First-principles data

According to PBEsol, S substituting for N (next to 3 Si) in Sn3Si3N8 (P-6) (1 in 16) (remark: doubtful) has a cell spin magnetic moment of 0.141 μ_B and a largest on-site spin moment of 0.009 μ_B.
According to PBE, a neutral Mo vacancy in a sheet of MoTe2 (36-atom cell) (remark: doubtful: the moment doesn't fit the electron count, so bands are partly filled on this k-mesh) has a cell spin magnetic moment of 0.501 μ_B and a largest on-site spin moment of 0.045 μ_B.